When Li4Co2OF7 in Pc is calculated with r2SCAN+U, the calculated smallest direct band-gap energy Eg,dir is 2.05 eV.